First-principles data

Crystal	Space group	Case	Functional	Remark	Formation energy [eV]
HfCoAs	Pnma	neutral Co vacancy, 24-atom cell, from the pure elements	MACE-MPA-0 (machine-learned potential)	-	0.80
intermetallic TaW7	No. 115	neutral H interstitial, W-rich environment, 32 atoms per supercell	r²SCAN	-	0.22
Cd3Hg3Zn2Se8	Cmm2	neutral Hg vacancy (site 1 of 2), 32-atom cell, from the pure elements	r²SCAN+D3(BJ)	doubtful: it includes the strain energy of another functional's geometry	2.56
zinc aluminum tin oxide ZnAl2SnO6	No. 146	neutral O vacancy (site 1 of 2), 40-atom supercell, elemental reference states	PBEsol+D3(BJ)	doubtful: it includes the strain energy of another functional's geometry	5.53